Task: estimate the HSE06 result for F substituting for O (site 3 of 7) in monoclinic GeSi4O10 (space group Cm) (site fraction 1/20).
Answer: substitutional energy 3.26 eV

Task: estimate the MACE-MPA-0 (machine-learned potential) result for Ga substituting for Zn in cubic CoPtZn2 (space group Fm-3m) (site fraction 1/16).
Answer: substitutional energy -0.49 eV

Q: What does r2SCAN+D3(BJ) give for S substituting for Se (site 3 of 5) in Hf2Zr3Se10 (space group P-1) (1 in 20)?
A: The substitutional energy is -0.47 eV.

Task: estimate the r2SCAN+SOC result for Ga substituting for Al (site 1 of 5) in tetragonal MgLa2Al7 (space group P-4m2) (site fraction 1/28).
Answer: substitutional energy -0.16 eV